Simulation summary

| formula | symmetry | method | E$_f$ [eV atom⁻¹] |
|---|---|---|---|
| LaPtSbO6 | P312 | TM | -1.90 |